Simulation summary

1. Ca2PtPd [P4/mmm]: HSE06 lowest optical phonon at the zone centre (negative if imaginary) 67.54 cm⁻¹
2. RuPdNi2Si2 [P4mm, no. 99]: HSE06 lowest optical phonon at the zone centre (negative if imaginary) 140.5 cm⁻¹
3. ZrFeRhGa [F-43m], at 6 GPa: HSE06 lowest optical phonon at the zone centre (negative if imaginary) 205.1 cm⁻¹
4. HfO2 [P42/nmc], +1.8% shear strain between [001] and [110]: PBEsol lowest optical phonon at the zone centre (negative if imaginary) 102.3 cm⁻¹